DFT results

Within HSE06, trigonal TiV4MoO9 (space group P321) is found to have a net spin moment of 0.3 Bohr magnetons per atom. Within r2SCAN, the (331) surface of YPd2Sn (space group Fm-3m) is found to have a specific surface energy of 1.2 J/m^2. As measured, SiC (4H) has a band gap of 3.2 eV (approximate value). Within HSE06, SiC (space group P-3m1) is found to have a theoretical band gap of 1.2 eV. Ruddlesden-Popper Ba2PbO4 (space group I4/mmm) was studied in r2SCAN+rVV10, where its net spin moment equals 0.0 Bohr magnetons per atom. Within r2SCAN, MgZr4 (space group I4/m) (remark: the magnetic order is undecided) is found to have a site magnetic moment (max.) of 0.06 Bohr magnetons, a Js of 0.04 T, an abs(P(EF)) of 24 % and a magnetic energy difference ΔE = E_other − EFM (lowest-energy other order) of 1 meV per magnetic atom. Within HSE06, as a correction to r2SCAN+rVV10, the tetragonal Ba2AsF(102) surface (space group I-42d) (remark: about 0.6 eV less on a face of like energy) is found to have an ionization energy (HSE06) of 2.56 eV and an EA (HSE06, most stable surface) of 1.22 eV. the tetragonal K2ZnO2(110) surface (space group I4/mmm) was studied in r2SCAN (remark: on (110), C next to K and Zn, H to O), where its dissociative chemisorption energy of CH4 with fragments on neighbouring sites at the r²SCAN level equals 0.18 eV. Sc16Pt7Ge8 (space group Pm) was studied in r2SCAN, where its atomic volume equals 20 Å³ per atom. orthorhombic Ga3Al4SbAs6 (space group Imm2) was studied in HSE06, where its net spin moment equals 0.0 Bohr magnetons per atom. the monoclinic ordered SrHf0.5Ti0.5O3(011) surface (space group P21/c) was studied in r2SCAN, where its specific surface energy equals 1.2 J/m^2. Within the study of adsorption in BEEF-vdW (on RPBE's structures), the orthorhombic PdRhSe2S2(010) surface (space group Pca21) (slab: large) is found to have a BEEF-vdW error estimate for E_ads(O) of 0.13 eV, a BEEF-vdW ensemble standard deviation of the OOH adsorption energy of 0.30 eV and a standard deviation of E_ads(O) − E_ads(OOH) over the BEEF-vdW ensemble of 0.18 eV. the orthorhombic CoAlGe(101) surface (space group Pnma) (slab: large) was studied in RPBE, where its RPBE ΔE_ads(*C) equals 2.71 eV, its RPBE ΔE_ads(*O) equals -0.61 eV and its RPBE adsorption energy difference E_ads(C) − E_ads(O) equals 3.32 eV.